[transition-state theory on r2SCAN+rVV10] amorphous HfO₂ with 6.7 OH/nm², reaction C4H12NOSi* + H2 → C4H13NOSi + H* at a full inhibitor layer of bis(dimethylamino)dimethylsilane (bound by SiMe2(NMe2)2 + H* → SiC4H12N* + C2H7N; 1.7 per nm²), 1.19 nm² periodic slab, gas held at 10 Pa (remark: this method missed its lab check on layers' densities and losses; one patch of a glass that a learned potential made): activation energy for reaction out of the adsorbed state from the Arrhenius equation at 250 °C = 1.46 eV, log10 of the prefactor of the reaction from the adsorbed state in s⁻¹ at 250 °C = 8.8, log10 of the surface reaction rate constant relative to the adsorbed state, k in s⁻¹, T = 250 °C = -5.3, log10 of the reverse rate constant in s⁻¹ at 250 °C = 8.1, k_B T² d ln k_des/dT for the gaseous product at 250 °C = 1.51 eV, log10 of the pre-exponential factor for product desorption in s⁻¹ at 250 °C = 19.3
[transition-state theory on r2SCAN+rVV10] amorphous Al₂O₃ with 7.2 OH/nm², reaction [C5HF6O2]* + Mo(CO)6 → [C5HF6O2]Mo(CO)5* + CO at a full inhibitor layer of hexafluoroacetylacetone (enol) (bound by Hhfac + OH* → C5HO2F6* + H2O; 2.7 per nm²), 1.11 nm² periodic slab, gas held at 10 Pa (remark: not checked against measurements; from a constrained structure, not a true saddle; one patch of a glass that a learned potential made; the slab has a lower form; with estimated vibrations): activation energy for reaction out of the adsorbed state from the Arrhenius equation at 250 °C = 1.99 eV, log10 of the prefactor of the reaction from the adsorbed state in s⁻¹ at 250 °C = 12.3, log10 of the surface reaction rate constant relative to the adsorbed state, k in s⁻¹, T = 250 °C = -6.9, log10 of the reverse rate constant in s⁻¹ at 250 °C = 7.7, log10 of the reactive uptake coefficient at 250 °C = -19.1
[transition-state theory on rev-vdW-DF2//r2SCAN+rVV10] amorphous Si₃N₄, surface groups: 4.3 NH₂/nm² + 4.3 NH/nm², reaction C6H4N3* + H2 → benzotriazole + H* at a full inhibitor layer of benzotriazole (bound by benzotriazole + NH2* → C6H4N3* + NH3; 3.4 per nm²), 1.16 nm² periodic slab, gas held at 10 Pa (remark: r2SCAN+rVV10 missed its lab check on layers' densities and losses; its edge-sharing tetrahedra may be unusually reactive; one patch of a glass that a learned potential made; the slab has a lower form): activation energy for reaction out of the adsorbed state from the Arrhenius equation at 250 °C = 2.33 eV, log10 of the surface reaction rate constant relative to the adsorbed state, k in s⁻¹, T = 250 °C = -12.3, log10 of the reverse rate constant in s⁻¹ at 250 °C = -5.5, k_B T² d ln k_des/dT for the gaseous product at 250 °C = 0.76 eV, log10 k_des (k_des in s⁻¹) for the gaseous product at 250 °C = 10.4, log10 of the reactive uptake coefficient at 250 °C = -24.7
[transition-state theory on HSE06-D3(BJ)//r2SCAN+rVV10] amorphous SiO₂ with 4.1 OH/nm², reaction O-H* + Ru(EtCp)2 → O-Ru(EtCp)* + EtCpH (Ru(EtCp)2 = bis(ethylcyclopentadienyl)ruthenium) at a full inhibitor layer of tris(dimethylamino)(methyl)silane (bound by SiMe(NMe2)3 + H* → SiC5H15N2* + C2H7N; 1.4 per nm²), 1.45 nm² periodic slab, gas held at 10 Pa (remark: not checked against measurements; one patch of a glass that a learned potential made; the slab has a lower form; with estimated vibrations): activation energy for reaction out of the adsorbed state from the Arrhenius equation at 250 °C = 2.75 eV, log10 of the surface reaction rate constant relative to the adsorbed state, k in s⁻¹, T = 250 °C = -15.4, log10 of the reverse rate constant in s⁻¹ at 250 °C = 4.5, k_B T² d ln k_des/dT for the gaseous product at 250 °C = 1.25 eV, log10 k_des (k_des in s⁻¹) for the gaseous product at 250 °C = 5.7, log10(r_fwd / s⁻¹) per site at 250 °C, reverse reaction neglected = -21.4
[transition-state theory on rev-vdW-DF2//r2SCAN+rVV10] Cu(111) (clean surface), reaction [C4H10N]* + Hf(NMe2)4 → NMe2* + [C4H10N]Hf(NMe2)3 (Hf(NMe2)4 = tetrakis(dimethylamido)hafnium) at a full inhibitor layer of butylamine (bound by BuNH2 → C4H10N* + ½ H2; 6.1 per nm²), 1.48 nm² periodic slab, gas held at 10 Pa (remark: not checked against measurements; a surface atom is drawn up, over an unknown barrier; an inhibitor lifts off the surface, over an unknown barrier; from a constrained structure, not a true saddle; includes a rearrangement of the surface; the top may be a constrained point on the way into the layer; with estimated vibrations): activation energy for reaction out of the adsorbed state from the Arrhenius equation at 250 °C = 2.97 eV, log10 of the surface reaction rate constant relative to the adsorbed state, k in s⁻¹, T = 250 °C = -18.7, log10 of the reactive uptake coefficient at 250 °C = -35.0
[transition-state theory on r2SCAN+rVV10] bare W(110), reaction Hf(NMe2)4 → C8H23HfN4* + H* (by C-H scission; Hf(NMe2)4 = tetrakis(dimethylamido)hafnium) at a full inhibitor layer of trimethylamine (bound by NMe3 → C3H8N* + ½ H2; 3.4 per nm²), 1.48 nm² cell, gas at 10 Pa (remark: not checked against measurements; an unconfirmed saddle; the inhibitors move aside, over an unknown barrier; with estimated vibrations): activation energy for reaction out of the adsorbed state from the Arrhenius equation at 250 °C = 0.79 eV, log10 of the prefactor of the reaction from the adsorbed state in s⁻¹ at 250 °C = 8.5, log10 of the surface reaction rate constant relative to the adsorbed state, k in s⁻¹, T = 250 °C = 0.9, log10 of the reverse rate constant in s⁻¹ at 250 °C = 12.1, log10 of the reactive uptake coefficient at 250 °C = -12.0
[transition-state theory on optB88-vdW//r2SCAN+rVV10] Ru(0001) (clean surface), reaction Ru(dmpd)2 → C14H21Ru* + H* (by C-H scission; Ru(dmpd)2 = bis(2,4-dimethylpentadienyl)ruthenium) at a full inhibitor layer of butanethiol (bound by BuSH → C4H9S* + ½ H2; 5.7 per nm²), less one molecule per cell,, 1.57 nm² periodic slab, gas held at 10 Pa (remark: not checked against measurements; an unconfirmed saddle; with estimated vibrations): activation energy for reaction out of the adsorbed state from the Arrhenius equation at 250 °C = 2.70 eV, log10 of the surface reaction rate constant relative to the adsorbed state, k in s⁻¹, T = 250 °C = -13.7, log10 of the reactive uptake coefficient at 250 °C = -25.3
[transition-state theory on ωB97M-V//r2SCAN+rVV10] Si(100)(2×1) saturated with one NH₂/H pair per dimer (all NH₂ on one side of the row), reaction N-H* + SiMe3(NMe2) → N-SiMe3* + HNMe2 (SiMe3(NMe2) = (dimethylamino)trimethylsilane), 1.18 nm² periodic slab, gas held at 10 Pa (remark: r2SCAN+rVV10 missed its lab check on sticking probabilities): activation energy for reaction out of the adsorbed state from the Arrhenius equation at 250 °C = 1.34 eV, log10 of the surface reaction rate constant relative to the adsorbed state, k in s⁻¹, T = 250 °C = -2.3, log10 of the reverse rate constant in s⁻¹ at 250 °C = -4.0, log10 of the reactive uptake coefficient at 250 °C = -14.6
[transition-state theory on rev-vdW-DF2//r2SCAN+rVV10] TiN(100) (clean surface), reaction thiophene → C4H4S* (with its ring open), 1.16 nm² periodic slab, gas held at 10 Pa (remark: this method missed its lab check on sticking probabilities): activation energy for reaction out of the adsorbed state from the Arrhenius equation at 250 °C = 0.82 eV, log10 of the surface reaction rate constant relative to the adsorbed state, k in s⁻¹, T = 250 °C = 5.8, log10 of the reverse rate constant in s⁻¹ at 250 °C = 8.8, log10(r_fwd / s⁻¹) per site at 250 °C, reverse reaction neglected = 0.3
[transition-state theory on r2SCAN+rVV10] amorphous TiO₂ with 4.1 OH/nm², reaction O-H* + HfCl4 → O-HfCl3* + HCl at a full inhibitor layer of ethanol (bound by EtOH + OH* → C2H5O* + H2O; 4.1 per nm²), less one molecule per cell,, 1.46 nm² periodic slab, gas held at 10 Pa (remark: not checked against measurements; from a constrained structure, not a true saddle; one patch of a glass that a learned potential made; the products lie above the transition state; with estimated vibrations): activation energy for reaction out of the adsorbed state from the Arrhenius equation at 250 °C = 0.93 eV, log10 of the prefactor of the reaction from the adsorbed state in s⁻¹ at 250 °C = 13.1, log10 of the surface reaction rate constant relative to the adsorbed state, k in s⁻¹, T = 250 °C = 4.1, log10 of the reactive uptake coefficient at 250 °C = 0.0
[transition-state theory on r2SCAN+rVV10] bare cubic TaN(100), distorted, reaction Mo(CO)6 → Mo(CO)5* + CO*, 1.54 nm² periodic slab, gas held at 10 Pa (remark: this method missed its lab check on sticking probabilities; a structure isn't fully relaxed; the ideal slab's distortion is peculiar to this cell; the saddle may be that of another motion): activation energy for reaction out of the adsorbed state from the Arrhenius equation at 250 °C = 0.57 eV, log10 of the prefactor of the reaction from the adsorbed state in s⁻¹ at 250 °C = 13.4, log10 of the surface reaction rate constant relative to the adsorbed state, k in s⁻¹, T = 250 °C = 7.9, log10 of the reverse rate constant in s⁻¹ at 250 °C = 11.4, log10(r_fwd / s⁻¹) per site at 250 °C, reverse reaction neglected = 4.2
[transition-state theory on rev-vdW-DF2//r2SCAN+rVV10] hydroxylated w-ZnO(0001) with 5.6 bridging OH nm⁻², reaction O-H* + Hf(NMe2)4 → O-Hf(NMe2)3* + HNMe2 (Hf(NMe2)4 = tetrakis(dimethylamido)hafnium), 1.08 nm² periodic slab, gas held at 10 Pa (remark: this method missed its lab check on sticking probabilities; crowded by its periodic images; includes a rearrangement of the surface; the polar slab has an unscreened field): activation energy for reaction out of the adsorbed state from the Arrhenius equation at 250 °C = 0.31 eV, log10 of the surface reaction rate constant relative to the adsorbed state, k in s⁻¹, T = 250 °C = 9.4